Simulation summary

| Compound | System | Theory | Remark | Stable charge across the gap of amorphous InGaZnO4 [e] |
|---|---|---|---|---|
| V_O defect in the interface region of a-SiO2 on a-InGaZnO4, interface model 2 | 6.4 Å into the amorphous InGaZnO4 from interface 2 | HISS | one site in one model; shallow levels aren't counted; includes a wider rearrangement of the stack; a lower structure may be missing | 2 |